Calculated properties

Formula	Symmetry	Method	Remark	Alloy formation enthalpy from the C2/m parent compounds Lu₄Te₃S₄ and Lu₄Te₃O₄ [meV atom⁻¹]
Lu₄Te₃SO₃	C2	DFT (PBEsol)	doubtful: the cell and its end members may not have kept one structure	54.96
Lu4Te3S3O	C2	HSE06 hybrid DFT	doubtful: it includes the strain energy of another functional's geometry	69.36
Lu₄Te₃S₂O₂	C2	MACE-MPA-0 (machine-learned potential)	doubtful: the cell and its end members may not have kept one structure	119.8